Calculated properties

| Compound | Space group | Functional | Bulk modulus [GPa] |
|---|---|---|---|
| Na2Cd2F4BrCl | #107 | SevenNet-0 (machine-learned potential) | 24 |
| MgY2Ag | P4mm | GGA-PBEsol | 52 |
| LaAgAs | #194 | HISS | 80 |
| BaCa3Te4 | Cmmm | SevenNet-l3i5+D3(BJ) (machine-learned potential) | 39 |